Al2Ga5Zn2 (Ima2, No. 46) by r²SCAN → mean Bader basin volume (Zn) 17.0 Å³, mean Bader basin volume (Ga) 19.4 Å³, mean Bader basin volume (Al) 13.3 Å³